Relaxed structures from a DFT study of Mg on Ga's site at the Ga core of the 30° Shockley partial in GaSb (F-43m)

They can include metastable forms and reference structures, such as a clean host or a free molecule. Learned potentials proposed many of the starting structures, and made any amorphous part.

The defect in the dipole's cell (Ga287MgSb288, charge -1), relaxed in r2SCAN:
576
Lattice="23.1983 -21.2788 1.0439 21.9976 21.2788 -0.9209 0 0 17.3492" pbc="T T T"
Sb 13.519 10.188 -0.395
Ga 31.075 11.067 -0.309
Sb 18.609 6.636 -0.199
Sb 26.133 6.621 -0.163
Ga 21.119 7.513 -0.163
Ga 28.628 7.501 -0.22
Sb 21.087 10.167 -0.176
Sb 28.594 10.154 -0.224
Ga 23.594 11.047 -0.169
Ga 16.046 11.066 -0.25
Sb 16.064 13.726 -0.222
Ga 26.093 14.587 -0.161
Ga 18.676 3.984 -0.128
Ga 26.207 3.967 -0.106
Sb 23.593 13.703 -0.131
Ga 18.586 14.604 -0.143
Sb 26.123 17.243 -0.081
Sb 18.648 17.262 -0.051
Ga 23.831 0.429 0.049
Ga 21.169 18.149 -0.025
Sb 14.02 -0.479 0.149
Ga 16.463 0.452 0.056
Sb 34.106 -3.907 0.342
Ga 14.037 -3.142 0.305
Ga 29.058 -3.102 0.253
Ga 11.61 -6.825 0.504
Ga 34.166 -6.561 0.504
Sb 11.629 -4.212 0.511
Sb 9.079 -7.58 0.644
Ga 6.609 -3.13 0.776
Mg 36.704 -3.027 0.914
Sb 6.65 -0.451 0.937
Ga 4.213 0.48 1.05
Sb 44.59 -0.461 1.188
Ga 42.107 0.433 1.255
Sb 4.566 3.121 1.308
Ga 7.121 3.992 1.376
Sb 36.975 -0.331 1.502
Sb 7.18 6.653 1.477
Ga 37.32 4.058 1.633
Sb 37.356 6.698 1.667
Ga 9.718 7.508 1.688
Ga 12.259 11.125 1.741
Sb 12.361 3.048 1.829
Sb 34.82 3.264 1.842
Ga 32.363 7.566 1.804
Sb 32.342 10.205 1.83
Ga 14.868 3.981 1.946
Sb 14.813 6.639 1.858
Sb 29.89 6.632 1.938
Sb 17.313 10.175 1.931
Sb 10.368 -0.671 2.006
Ga 29.956 3.974 2.005
Sb 22.377 6.623 2.014
Ga 17.333 7.519 1.953
Ga 24.879 7.503 2.006
Sb 24.845 10.156 1.995
Ga 27.343 11.036 1.953
Ga 19.828 11.056 1.99
Sb 19.84 13.714 2.027
Sb 27.333 13.688 1.987
Ga 22.35 14.597 2.05
Sb 32.557 -0.432 2.13
Sb 19.946 3.09 2.064
Sb 27.469 3.084 2.065
Ga 22.448 3.97 2.076
Sb 22.403 17.254 2.137
Ga 24.908 18.15 2.115
Sb 25.134 -0.456 2.207
Ga 20.099 0.442 2.239
Ga 27.629 0.429 2.164
Sb 17.611 -0.448 2.286
Ga 12.736 0.441 2.262
Sb 20.257 -18.173 2.39
Ga 22.758 -17.271 2.354
Sb 22.831 -14.613 2.433
Ga 25.34 -13.727 2.442
Ga 22.829 -6.641 2.437
Sb 22.766 -3.987 2.366
Ga 17.753 -3.101 2.394
Ga 25.268 -3.108 2.368
Ga 17.848 -13.703 2.501
Sb 17.853 -11.054 2.524
Sb 25.366 -11.069 2.472
Ga 20.351 -10.174 2.475
Ga 27.88 -10.187 2.515
Sb 20.328 -7.521 2.456
Sb 27.874 -7.528 2.488
Ga 15.314 -6.659 2.538
Sb 15.273 -4.005 2.482
Sb 30.332 -3.976 2.475
Ga 32.846 -3.071 2.479
Ga 30.391 -6.637 2.563
Ga 10.338 -3.26 2.617
Sb 32.945 -11.092 2.677
Ga 12.849 -10.218 2.665
Sb 12.835 -7.576 2.697
Sb 35.486 -7.475 2.712
Ga 34.84 0.755 2.653
Ga 7.826 -6.712 2.83
Sb 7.843 -4.069 2.889
Ga 38.033 -6.626 3.001
Ga 8.111 0.455 2.996
Sb 38.122 -3.987 3.099
Ga 40.631 -3.143 3.209
Sb 3.05 -0.459 3.223
Ga 0.574 0.452 3.291
Sb 40.889 -0.475 3.421
Ga 38.442 0.451 3.546
Sb 8.433 3.07 3.53
Sb 38.55 3.127 3.762
Ga 10.999 3.889 3.921
Sb 10.997 6.579 3.89
Ga 36.113 7.566 3.854
Sb 13.519 10.188 3.939
Ga 33.623 4.194 4.007
Sb 33.587 6.798 3.994
Ga 13.517 7.51 3.999
Ga 31.094 11.055 4.025
Sb 18.602 6.628 4.139
Ga 28.639 7.514 4.113
Sb 28.6 10.166 4.111
Ga 16.049 11.052 4.096
Sb 16.069 13.709 4.126
Sb 16.153 3.092 4.158
Sb 31.214 3.09 4.159
Ga 18.669 3.974 4.212
Ga 26.21 3.967 4.227
Sb 26.145 6.622 4.17
Ga 21.114 7.509 4.175
Sb 21.09 10.165 4.159
Ga 23.597 11.048 4.167
Sb 23.606 13.706 4.203
Ga 18.588 14.595 4.206
Ga 26.109 14.594 4.174
Ga 31.292 0.403 4.298
Sb 23.717 3.085 4.254
Sb 18.675 17.252 4.319
Sb 26.16 17.254 4.251
Ga 21.181 18.149 4.335
Sb 21.396 -0.451 4.393
Sb 28.815 -0.455 4.387
Ga 16.294 0.448 4.425
Ga 23.883 0.434 4.369
Sb 23.997 -18.162 4.515
Ga 26.517 -17.261 4.528
Ga 21.508 -3.103 4.526
Sb 13.793 -0.474 4.544
Ga 19.031 -17.256 4.581
Sb 26.595 -14.604 4.614
Ga 21.587 -13.717 4.611
Sb 21.6 -11.062 4.641
Ga 24.105 -10.181 4.637
Sb 24.087 -7.526 4.616
Ga 19.075 -6.642 4.626
Ga 26.597 -6.65 4.641
Sb 19.017 -3.99 4.56
Sb 26.532 -3.995 4.564
Ga 14.009 -3.123 4.645
Ga 29.036 -3.102 4.603
Sb 19.089 -14.601 4.65
Ga 29.119 -13.722 4.678
Sb 29.158 -11.058 4.698
Ga 16.605 -10.177 4.705
Sb 16.582 -7.529 4.692
Sb 34.269 -3.868 4.73
Sb 14.119 -11.08 4.801
Ga 31.685 -10.171 4.817
Sb 31.704 -7.495 4.757
Ga 34.229 -6.551 4.846
Ga 11.547 -6.649 4.85
Sb 11.524 -3.979 4.863
Sb 9.073 -7.574 4.981
Ga 6.67 -3.142 5.106
Ga 36.866 -3.093 5.24
Sb 6.917 -0.476 5.213
Ga 34.902 0.715 5.165
Ga 4.416 0.453 5.34
Sb 44.517 -0.459 5.565
Ga 42.037 0.446 5.641
Sb 4.594 3.112 5.634
Sb 37.182 -0.459 5.7
Ga 7.136 3.984 5.693
Sb 7.192 6.648 5.801
Ga 37.344 4.081 5.94
Sb 37.362 6.714 6.005
Ga 9.725 7.506 6.018
Sb 34.877 3.21 6.087
Ga 12.261 11.108 6.081
Sb 12.322 3.028 6.186
Sb 14.801 6.621 6.2
Ga 32.352 7.585 6.196
Sb 32.337 10.219 6.194
Ga 14.848 3.956 6.29
Ga 29.943 3.981 6.305
Sb 22.381 6.623 6.348
Sb 29.882 6.638 6.279
Ga 17.326 7.5 6.294
Ga 24.883 7.5 6.337
Sb 17.316 10.156 6.27
Sb 24.845 10.153 6.33
Ga 19.832 11.043 6.328
Ga 27.343 11.031 6.292
Sb 27.329 13.681 6.331
Sb 32.753 -0.375 6.407
Sb 19.952 3.089 6.398
Sb 27.459 3.087 6.406
Ga 22.452 3.97 6.411
Sb 19.851 13.7 6.364
Ga 22.361 14.591 6.383
Ga 24.931 18.156 6.444
Ga 20.125 0.441 6.533
Ga 27.58 0.432 6.545
Sb 22.431 17.249 6.474
Sb 17.644 -0.453 6.556
Sb 25.099 -0.458 6.573
Sb 20.251 -18.165 6.734
Ga 22.756 -17.265 6.698
Sb 22.761 -3.989 6.711
Ga 17.753 -3.106 6.716
Ga 25.261 -3.109 6.712
Sb 22.828 -14.608 6.773
Ga 17.856 -13.701 6.834
Ga 25.338 -13.716 6.782
Sb 25.37 -11.058 6.809
Ga 20.352 -10.173 6.816
Sb 20.325 -7.521 6.8
Sb 27.889 -7.514 6.823
Ga 22.826 -6.642 6.779
Sb 15.274 -4.009 6.801
Sb 30.383 -3.953 6.792
Ga 32.907 -3.016 6.817
Ga 12.568 0.424 6.763
Sb 17.854 -11.052 6.866
Ga 27.888 -10.175 6.855
Ga 15.319 -6.662 6.863
Ga 30.411 -6.619 6.896
Sb 32.947 -11.093 7.013
Ga 12.849 -10.221 6.968
Sb 12.838 -7.58 6.962
Sb 35.476 -7.493 7.065
Ga 10.308 -3.256 7.142
Ga 7.821 -6.724 7.174
Ga 38.011 -6.648 7.327
Sb 7.821 -4.085 7.262
Sb 38.051 -3.984 7.45
Ga 40.596 -3.116 7.524
Sb 3.111 -0.452 7.486
Ga 7.938 0.481 7.502
Ga 0.633 0.455 7.572
Sb 10.291 -0.665 7.755
Sb 40.764 -0.45 7.803
Sb 8.394 3.093 7.886
Ga 38.27 0.479 7.951
Sb 38.51 3.141 8.097
Sb 10.986 6.585 8.231
Ga 36.107 7.572 8.194
Ga 10.977 3.9 8.27
Ga 33.645 4.01 8.308
Sb 33.624 6.669 8.314
Ga 13.512 7.506 8.338
Sb 13.519 10.183 8.279
Ga 16.049 11.051 8.422
Ga 31.074 11.07 8.37
Sb 16.074 13.714 8.45
Sb 16.172 3.088 8.493
Sb 31.179 3.117 8.485
Ga 18.678 3.976 8.546
Sb 18.613 6.626 8.474
Sb 26.132 6.622 8.511
Ga 21.122 7.507 8.511
Ga 28.627 7.502 8.455
Sb 21.093 10.161 8.498
Sb 28.593 10.154 8.451
Ga 23.599 11.043 8.505
Sb 23.6 13.699 8.544
Ga 18.597 14.595 8.531
Ga 26.098 14.586 8.513
Ga 31.412 0.471 8.552
Sb 23.71 3.083 8.594
Ga 26.204 3.969 8.568
Sb 26.134 17.242 8.595
Sb 18.665 17.254 8.625
Sb 21.339 -0.451 8.743
Sb 28.915 -0.447 8.685
Ga 23.829 0.431 8.721
Ga 16.463 0.451 8.73
Ga 21.186 18.151 8.653
Sb 24.012 -18.161 8.845
Sb 14.02 -0.48 8.824
Ga 19.017 -17.27 8.924
Ga 26.531 -17.263 8.854
Sb 26.601 -14.606 8.942
Sb 18.996 -3.987 8.899
Sb 26.555 -3.985 8.893
Ga 21.488 -3.103 8.862
Ga 29.071 -3.099 8.925
Sb 19.078 -14.611 8.991
Ga 21.579 -13.724 8.951
Ga 29.127 -13.732 9.008
Sb 21.602 -11.066 8.978
Sb 29.16 -11.065 9.033
Ga 16.591 -10.183 9.043
Ga 24.108 -10.181 8.975
Sb 16.564 -7.531 9.033
Sb 24.096 -7.524 8.951
Ga 19.058 -6.642 8.966
Ga 26.607 -6.642 8.974
Ga 14.037 -3.142 8.98
Sb 14.093 -11.059 9.141
Sb 31.695 -7.498 9.098
Sb 34.229 -3.874 9.089
Ga 31.684 -10.176 9.155
Ga 11.609 -6.824 9.179
Ga 34.218 -6.56 9.197
Sb 11.628 -4.211 9.186
Sb 9.078 -7.578 9.321
Ga 6.617 -3.129 9.451
Ga 36.779 -3.041 9.6
Sb 6.652 -0.451 9.612
Ga 4.215 0.481 9.727
Sb 44.594 -0.459 9.863
Ga 42.114 0.44 9.931
Sb 4.568 3.122 9.983
Ga 7.122 3.991 10.05
Sb 36.941 -0.397 10.1
Sb 7.181 6.652 10.151
Ga 37.319 4.049 10.309
Sb 37.352 6.691 10.341
Ga 9.717 7.504 10.363
Ga 12.26 11.101 10.421
Sb 12.361 3.047 10.504
Sb 34.833 3.213 10.51
Sb 14.814 6.635 10.533
Ga 32.362 7.563 10.482
Sb 32.341 10.203 10.508
Ga 14.868 3.978 10.62
Sb 29.888 6.632 10.614
Ga 17.337 7.507 10.624
Sb 17.321 10.16 10.597
Ga 27.343 11.036 10.629
Sb 10.369 -0.672 10.682
Sb 19.945 3.089 10.741
Sb 27.465 3.086 10.739
Ga 29.951 3.975 10.68
Sb 22.378 6.622 10.691
Ga 24.879 7.502 10.682
Sb 24.846 10.155 10.672
Ga 19.833 11.05 10.662
Sb 19.847 13.707 10.702
Sb 27.335 13.687 10.663
Ga 22.356 14.593 10.721
Sb 32.522 -0.441 10.805
Ga 27.622 0.432 10.837
Ga 22.447 3.969 10.751
Sb 22.416 17.25 10.809
Ga 24.917 18.15 10.787
Sb 25.129 -0.456 10.879
Ga 12.737 0.44 10.936
Ga 20.099 0.441 10.915
Ga 22.763 -17.269 11.029
Sb 22.76 -3.989 11.035
Ga 25.259 -3.109 11.033
Sb 17.61 -0.448 10.961
Sb 20.261 -18.171 11.066
Sb 22.831 -14.613 11.108
Ga 25.342 -13.726 11.116
Sb 25.367 -11.068 11.145
Ga 20.348 -10.178 11.148
Sb 20.325 -7.525 11.129
Ga 22.826 -6.643 11.109
Sb 30.351 -3.979 11.139
Ga 17.752 -3.101 11.069
Ga 17.846 -13.711 11.176
Sb 17.85 -11.06 11.199
Ga 27.883 -10.187 11.19
Sb 27.876 -7.528 11.16
Ga 15.313 -6.659 11.213
Ga 30.394 -6.639 11.241
Sb 15.271 -4.005 11.158
Ga 32.87 -3.062 11.196
Ga 12.847 -10.216 11.342
Ga 10.34 -3.26 11.293
Ga 34.813 0.697 11.348
Sb 32.943 -11.095 11.354
Sb 12.833 -7.574 11.373
Sb 35.479 -7.5 11.405
Ga 7.826 -6.71 11.506
Sb 7.846 -4.068 11.567
Ga 38.016 -6.657 11.652
Sb 38.065 -3.995 11.728
Ga 8.112 0.454 11.671
Ga 40.616 -3.133 11.848
Sb 3.049 -0.46 11.898
Ga 0.572 0.451 11.969
Sb 40.886 -0.476 12.089
Ga 38.413 0.379 12.213
Sb 8.432 3.07 12.205
Sb 38.536 3.078 12.422
Ga 36.109 7.561 12.527
Ga 10.999 3.887 12.595
Sb 10.996 6.575 12.564
Sb 13.519 10.178 12.619
Ga 33.63 4.16 12.673
Sb 33.59 6.771 12.662
Ga 13.516 7.503 12.674
Ga 16.05 11.04 12.749
Ga 31.093 11.057 12.7
Sb 16.153 3.092 12.834
Sb 31.209 3.086 12.832
Sb 18.601 6.628 12.815
Sb 26.144 6.622 12.847
Ga 28.638 7.514 12.789
Sb 21.089 10.165 12.836
Sb 28.6 10.166 12.787
Ga 23.596 11.048 12.843
Sb 16.074 13.693 12.775
Ga 26.109 14.594 12.849
Sb 23.716 3.085 12.93
Ga 18.669 3.974 12.889
Ga 26.208 3.966 12.904
Ga 21.113 7.508 12.85
Sb 23.606 13.706 12.88
Ga 18.588 14.594 12.872
Sb 26.16 17.254 12.928
Ga 23.882 0.434 13.044
Ga 31.276 0.403 12.984
Sb 18.659 17.251 12.969
Ga 21.17 18.146 12.989
Sb 21.395 -0.452 13.068
Sb 28.801 -0.459 13.058
Ga 16.295 0.448 13.1
Sb 23.997 -18.163 13.191
Ga 26.518 -17.263 13.203
Sb 19.016 -3.991 13.234
Sb 26.517 -4.001 13.223
Ga 21.508 -3.104 13.199
Sb 13.793 -0.473 13.219
Ga 19.018 -17.279 13.256
Sb 19.08 -14.619 13.325
Sb 26.593 -14.606 13.289
Ga 21.578 -13.729 13.285
Sb 21.594 -11.071 13.314
Ga 24.1 -10.188 13.31
Sb 24.081 -7.532 13.288
Ga 26.591 -6.656 13.311
Ga 19.074 -6.644 13.3
Ga 14.01 -3.122 13.321
Ga 29.016 -3.108 13.254
Ga 29.117 -13.725 13.353
Sb 29.155 -11.062 13.373
Ga 16.603 -10.181 13.379
Sb 16.581 -7.532 13.366
Sb 31.698 -7.502 13.434
Sb 34.245 -3.879 13.433
Sb 14.117 -11.084 13.474
Ga 31.682 -10.177 13.495
Ga 11.547 -6.648 13.527
Ga 34.222 -6.563 13.536
Sb 11.525 -3.978 13.54
Sb 9.073 -7.573 13.657
Ga 6.67 -3.141 13.782
Ga 36.844 -3.111 13.917
Sb 6.916 -0.475 13.888
Ga 34.903 0.673 13.863
Ga 4.414 0.452 14.015
Sb 44.504 -0.463 14.236
Ga 42.019 0.437 14.332
Sb 4.593 3.109 14.309
Sb 37.185 -0.482 14.405
Ga 7.135 3.981 14.368
Sb 7.19 6.644 14.476
Ga 37.34 4.062 14.602
Sb 37.359 6.699 14.672
Ga 9.722 7.502 14.692
Sb 34.875 3.181 14.761
Ga 12.256 11.108 14.756
Sb 12.322 3.029 14.861
Sb 14.8 6.622 14.877
Ga 32.354 7.578 14.86
Sb 17.309 10.167 14.942
Sb 32.339 10.214 14.863
Ga 14.848 3.957 14.966
Ga 29.943 3.979 14.981
Sb 22.38 6.624 15.024
Sb 29.883 6.636 14.953
Ga 17.324 7.509 14.967
Ga 24.881 7.501 15.014
Sb 24.843 10.154 15.007
Ga 19.826 11.049 15
Ga 27.341 11.032 14.967
Sb 19.844 13.706 15.039
Sb 27.327 13.682 15.007
Sb 32.732 -0.402 15.08
Sb 19.951 3.091 15.075
Sb 27.459 3.084 15.08
Ga 22.452 3.97 15.088
Ga 22.354 14.594 15.055
Sb 22.413 17.252 15.14
Ga 24.918 18.155 15.114
Sb 17.645 -0.453 15.232
Sb 25.098 -0.46 15.249
Ga 20.126 0.442 15.21
Ga 27.58 0.429 15.224
Sb 20.245 -18.172 15.411
Ga 22.75 -17.27 15.372
Sb 22.823 -14.613 15.448
Sb 22.762 -3.991 15.383
Sb 30.316 -3.973 15.443
Ga 17.756 -3.105 15.392
Ga 25.262 -3.111 15.382
Ga 12.568 0.425 15.438
Ga 17.852 -13.708 15.508
Ga 25.332 -13.722 15.456
Sb 17.852 -11.057 15.539
Sb 25.362 -11.065 15.482
Ga 20.349 -10.177 15.489
Ga 27.878 -10.186 15.528
Sb 20.324 -7.524 15.474
Sb 27.874 -7.527 15.495
Ga 15.32 -6.663 15.537
Ga 22.825 -6.644 15.453
Sb 15.276 -4.01 15.477
Ga 32.815 -3.053 15.489
Ga 12.849 -10.222 15.642
Sb 12.838 -7.581 15.636
Ga 30.392 -6.635 15.569
Sb 32.943 -11.1 15.69
Sb 35.477 -7.499 15.747
Ga 7.819 -6.723 15.849
Ga 10.307 -3.256 15.818
Sb 7.82 -4.084 15.939
Ga 38.027 -6.666 15.967
Sb 38.063 -4.042 16.067
Ga 40.571 -3.14 16.174
Sb 3.105 -0.453 16.159
Ga 0.625 0.45 16.245
Ga 7.938 0.482 16.176
Sb 10.29 -0.664 16.429
Sb 40.741 -0.464 16.484
Sb 8.393 3.093 16.561
Ga 38.256 0.502 16.68
Sb 38.517 3.16 16.765
Ga 10.977 3.901 16.945
Sb 10.986 6.586 16.906
Ga 36.11 7.567 16.864
Ga 33.641 4.016 16.975
Sb 33.624 6.672 16.981
Ga 13.51 7.512 17.014
Ga 31.421 0.466 17.237
Sb 16.172 3.089 17.169
Sb 31.18 3.113 17.158
Sb 23.712 3.082 17.27
Sb 21.341 -0.452 17.419
Sb 28.92 -0.449 17.361
Sb 24.006 -18.166 17.519
Ga 26.525 -17.269 17.529
Ga 21.494 -3.103 17.539
Ga 19.02 -17.259 17.599
Sb 26.594 -14.613 17.616
Ga 21.58 -13.72 17.626
Ga 24.107 -10.18 17.65
Sb 24.094 -7.525 17.627
Ga 19.06 -6.641 17.64
Sb 19.001 -3.987 17.574
Sb 26.546 -3.987 17.569
Sb 19.081 -14.603 17.666
Ga 29.118 -13.743 17.683
Sb 21.602 -11.064 17.653
Sb 29.145 -11.081 17.707
Ga 16.592 -10.183 17.716
Sb 16.566 -7.531 17.707
Ga 26.604 -6.644 17.65
Sb 14.095 -11.062 17.812
Ga 31.665 -10.196 17.829
Sb 31.669 -7.53 17.769
